First-principles data

orthorhombic Rb2In4IClBr4 (Cmmm, No. 65) by r2SCAN+SOC (remark: doubtful: the cell and its end members may not have kept one structure) → mixing energy relative to RbIn2ClBr2 and RbIn2IBr2 in the I4/mmm structure 7.824 meV/atom